{"formula": "Co(0001) on top of BaO(001)", "xc": "r2SCAN+rVV10", "remark": "this method failed a lab check: a work of adhesion's change between two substrates", "work of separation [J/m²]": 1.12, "work of adhesion (at most twice the metal's surface energy) [J/m²]": 1.12, "contact angle [degrees]": 124}
{"formula": "ZnGa2S4(100) (I-4) covered by CdCN2(01-12) (R-3m)", "xc": "r2SCAN+rVV10", "work of separation [J/m²]": 0.230, "shortest distance across [Å]": 2.90, "interface dipole [eV]": 0.404}
{"formula": "Pna21 ZnCl2(010) on P63/mmc MoTe2(0001)", "xc": "r2SCAN+rVV10", "work of separation [J/m²]": 0.199, "shortest distance across [Å]": 3.71, "interface dipole [eV]": 0.124}
{"formula": "HfGeTe4(010) (Cmc2_1) covered by NiMnSb(111) (F-43m)", "xc": "r2SCAN+rVV10", "remark": "this method failed a lab check: work of separation", "work of separation [J/m²]": 1.69}
{"formula": "Ca4Bi2O(001) (I4/mmm) covered by TaN(10-10) (P-6m2)", "xc": "r2SCAN+rVV10", "remark": "this method failed a lab check: work of separation", "work of separation [J/m²]": 0.897}
{"formula": "PrHg(110) (Pm-3m) covered by Pd3S(001) (Cmcm)", "xc": "r2SCAN+rVV10", "work of separation [J/m²]": 3.15, "shortest distance across [Å]": 2.75, "contact potential [eV]": 1.18}
{"formula": "CuGaSe2(110) (I-42d) covered by PbI2(0001) (P6_3mc) [4H polytype]", "xc": "r2SCAN+rVV10", "work of separation [J/m²]": 0.190, "shortest distance across [Å]": 3.70, "interface dipole [eV]": -0.0829}
{"formula": "Co(0001) (P6_3/mmc) covered by Sn(100) (I4_1/amd)", "xc": "r2SCAN+rVV10", "work of separation [J/m²]": 2.50, "shortest distance across [Å]": 2.53, "contact potential [eV]": -0.928}
{"formula": "P63/mmc Ti2GaC(0001) on P63/mmc MoS2(0001)", "xc": "r2SCAN+rVV10", "remark": "this method failed a lab check: work of separation", "work of separation [J/m²]": 3.42}
{"formula": "Nb5Se4(110) (I4/m) covered by Ag(100) (Fm-3m), fit 2", "xc": "r2SCAN+rVV10", "work of separation [J/m²]": 1.23, "shortest distance across [Å]": 2.80, "contact potential [eV]": 0.675}
{"formula": "Fe2B(001) (I4/mcm) covered by Ta(100) (Im-3m)", "xc": "r2SCAN+rVV10", "work of separation [J/m²]": 4.87, "shortest distance across [Å]": 2.14, "contact potential [eV]": -1.32}
{"formula": "InGaP2(112) (P-4m2) [zincblende (110)] covered by RbNdO2(10-14) (R-3m)", "xc": "r2SCAN+rVV10", "work of separation [J/m²]": 0.604, "shortest distance across [Å]": 2.08, "interface dipole [eV]": -1.92}